DD-r²SCANH with spin-orbit coupling run on orthorhombic Tl2Ga2Se3S in Aea2, no. 41 finished: excess of the smallest direct bandgap over the fundamental bandgap at the DD-r2SCANH level = 0.03 eV
DD-r²SCANH with spin-orbit coupling run on orthorhombic Ba2SiO4 in Pnma finished: excess of the smallest direct bandgap over the fundamental bandgap at the DD-r2SCANH level = 0.00 eV
DD-r²SCANH with spin-orbit coupling run on monoclinic LaTaO4 in P2_1, no. 4 finished: excess of the smallest direct bandgap over the fundamental bandgap at the DD-r2SCANH level = 0.01 eV
DD-r²SCANH with spin-orbit coupling run on Rb2Ti6O13 in C2/m finished: excess of the smallest direct bandgap over the fundamental bandgap at the DD-r2SCANH level = 0.13 eV
DD-r²SCANH with spin-orbit coupling run on orthorhombic Cs2PdTe2 in Immm, no. 71 finished: excess of the smallest direct bandgap over the fundamental bandgap at the DD-r2SCANH level = 0.72 eV
DD-r²SCANH with spin-orbit coupling run on HgZn3Te4 in Pmn21 finished: excess of the smallest direct bandgap over the fundamental bandgap at the DD-r2SCANH level = 0.00 eV
DD-r²SCANH with spin-orbit coupling run on monoclinic LiYSnWO6 in P2_1, no. 4 finished: excess of the smallest direct bandgap over the fundamental bandgap at the DD-r2SCANH level = 0.10 eV
DD-r²SCANH run on PF5 in P63/mmc finished: excess of the smallest direct bandgap over the fundamental bandgap at the DD-r2SCANH level = 0.00 eV
DD-r²SCANH with spin-orbit coupling run on Zn3SnO2F6 in P2/m finished: excess of the smallest direct bandgap over the fundamental bandgap at the DD-r2SCANH level = 0.00 eV
DD-r²SCANH with spin-orbit coupling run on orthorhombic ZnAl2SiN4 in Pmn2_1, no. 31 finished: excess of the smallest direct bandgap over the fundamental bandgap at the DD-r2SCANH level = 0.14 eV
DD-r²SCANH with spin-orbit coupling run on tetragonal Ta2Co2GaAs in I-42d, no. 122 finished: excess of the smallest direct bandgap over the fundamental bandgap at the DD-r2SCANH level = 0.00 eV
DD-r²SCANH with spin-orbit coupling run on Cs3CuU4V4O24 in P1 finished: excess of the smallest direct bandgap over the fundamental bandgap at the DD-r2SCANH level = 0.00 eV
DD-r²SCANH run on tetragonal Li3VO4 in I-42m, no. 121 finished: excess of the smallest direct bandgap over the fundamental bandgap at the DD-r2SCANH level = 0.07 eV
DD-r²SCANH with spin-orbit coupling run on Cd3BeSe4 in P-43m finished: excess of the smallest direct bandgap over the fundamental bandgap at the DD-r2SCANH level = 0.00 eV
DD-r²SCANH with spin-orbit coupling run on cubic LaAgAlTaO6 in F-43m, no. 216 finished: excess of the smallest direct bandgap over the fundamental bandgap at the DD-r2SCANH level = 0.45 eV
DD-r²SCANH with spin-orbit coupling run on tetragonal Al2Ge2TeO10 in P4_2/mnm, no. 136 finished: excess of the smallest direct bandgap over the fundamental bandgap at the DD-r2SCANH level = 0.00 eV